compound & system & theory & minimum nonbonded H(ads)···H(surf) distance [angstrom] & largest Br-H bond length change, adsorbed minus free molecule [angstrom] \\
\hline
HBr adsorbed on H-terminated Ge(111), with one H on each top Ge atom & molecularly adsorbed at 0.80 per nm² & r²SCAN+rVV10 & 1.76 & 0.014 \\